{"formula": "clean (110) surface of molybdenum", "case": "surface Mo atom (bonded to 10 Mo, and to 2 C of the adsorbate; level with the adsorbate-free surface's top heavy atom; one of 2 alike) beside intact adsorbed HfCp(NMe2)3, coverage 0.89 × 10¹⁴ cm⁻²", "xc": "RPBE ΔSCF on r2SCAN+rVV10 geometries", "remark": "its lab check passed, but had no case like this; partly dissociated, with a bond stretched by over 18%", "BE(Mo 3d5/2) relative to the Fermi edge with single-line experimental calibration [eV]": 227.60, "ΔBE(Mo 3d5/2) vs. the substrate peak [eV]": -0.29}